Simulation summary

Crystal, Symmetry, Case, Method, Result
tetragonal BaPdSnSi2, "I4mm, no. 107", "neutral silicon-on-tin antisite, simulation box of 25 atoms", HSE06 hybrid DFT, density of states within about 0.4 eV of the Fermi level 0.301 states/eV per atom
tetragonal Ti6Ni3AgAl2, "I4mm, no. 107", -, r2SCAN+rVV10, energy of formation -0.26 eV/atom
trigonal Zr8In2C3N3, "P-3m1, no. 164", "lead-for-zirconium substitution (next to 6 C), 1-in-24 replacement", HSE06 hybrid DFT, density of states within about 0.4 eV of the Fermi level 0.240 states/eV per atom
orthorhombic SrAu2SiSe4(1 0 0) surface, "I222, no. 23", 9.8 Å thick, DFT (PBEsol), surface energy 0.51 J/m2